Simulation summary

single oxygen vacancy flanked by 2 N that substitute for 2 O, near the interface of amorphous Al₂O₃ on amorphous InGaZn₄O₇, in the amorphous Al₂O₃, 0.1 Å away from interface 1
functional: DFT-r2SCAN
remark: one site in one model; the glass itself may hold the carrier; involves a charge at which two N have bonded as N2 or its anion; a lower electronic state wasn't relaxed; the defect moves or rebonds away from this site; includes a wider rearrangement of the stack; the same calculation in HSE06 missed its lab check
thermodynamic transition level ε(+5/+4) relative to the valence band maximum of amorphous InGaZn₄O₇: 0.52 eV

N substituting for O near the a-HfO₂/a-InGaZn₄O₇ interface, interface 2, depth 6.5 Å into a-InGaZn₄O₇, CN(Ga) = 1, CN(In) = 1, CN(Zn) = 2
functional: DFT-HSE06
remark: one site in one model; one charge is only metastable; the glass itself may hold the carrier; includes a wider rearrangement of the stack; not converged with the cell's size; an unsure charge correction; this method missed its lab check
thermodynamic transition level ε(+5/+4) relative to the valence band maximum of amorphous InGaZn₄O₇: 2.59 eV
E_CBM(a-InGaZn₄O₇) − ε(+5/+4): -0.11 eV
thermodynamic transition level ε(+5/+4) relative to the valence band maximum of amorphous HfO₂: 2.62 eV
E_CBM(a-HfO₂) − ε(+5/+4): 2.93 eV